Simulation summary

| Formula | Space group | Method | Result |
|---|---|---|---|
| monoclinic Y2ScGa2 | #12 | r2SCAN | nearest-neighbour spacing d(Ga–Ga) 2.60 Å; minimum scandium–gallium bond distance d_min 2.73 Å; minimum yttrium–gallium bond distance d_min 3.05 Å |
| tetragonal CaRh2IrC | #123 | r2SCAN | minimum iridium–carbon bond distance d_min 2.03 Å; minimum rhodium–carbon bond distance d_min 2.09 Å; minimum calcium–rhodium bond distance d_min 2.92 Å |
| rhombohedral Y3Co7Ga2 | #166 | r2SCAN | minimum cobalt–gallium bond distance d_min 2.44 Å; nearest-neighbour spacing d(Co–Co) 2.46 Å; minimum yttrium–cobalt bond distance d_min 2.91 Å; minimum yttrium–gallium bond distance d_min 2.98 Å |
| cubic Fe7InN2 | #225 | r2SCAN | minimum iron–nitrogen bond distance d_min 1.92 Å; nearest-neighbour spacing d(Fe–Fe) 2.72 Å; minimum iron–indium bond distance d_min 2.72 Å |
| triclinic CuRuO3F | #2 | r2SCAN | minimum ruthenium–oxygen bond distance d_min 1.78 Å; minimum copper–oxygen bond distance d_min 1.85 Å; minimum copper–fluorine bond distance d_min 1.98 Å |
| orthorhombic Ba2AuSe | #59 | r²SCAN+rVV10 | minimum barium–selenium bond distance d_min 3.26 Å; minimum barium–gold bond distance d_min 3.32 Å |
| monoclinic C18H12Cl4 | #14 | r²SCAN+rVV10 | minimum carbon–hydrogen bond distance d_min 1.08 Å; nearest-neighbour spacing d(C–C) 1.36 Å; minimum carbon–chlorine bond distance d_min 1.73 Å |
| Hf2ZrPt4Sb4 | I-42m | r2SCAN | minimum hafnium–platinum bond distance d_min 2.69 Å; minimum zirconium–platinum bond distance d_min 2.69 Å; minimum platinum–antimony bond distance d_min 2.70 Å |